Simulation summary

HfZrSe4 in R-3m by DFT-PBEsol -> density of states N(E) averaged over approximately E_F ± 0.2 eV 0.354 states/eV per atom
WN, (11-20) film, about 7 Å thick by DFT-PBE -> density of states N(E) averaged over approximately E_F ± 0.2 eV 0.636 states/eV per atom
NiFe in P-6m2, (11-20) facet, thickness t = 8.6 Å by optB88-vdW (remark: doubtful) -> density of states N(E) averaged over approximately E_F ± 0.2 eV 0.942 states/eV per atom, spin polarization ratio near the Fermi energy -68.04 %
TaNbC in P3m1, (11-20) facet, thickness t = 7.8 Å by DFT-r2SCAN -> density of states N(E) averaged over approximately E_F ± 0.2 eV 0.555 states/eV per atom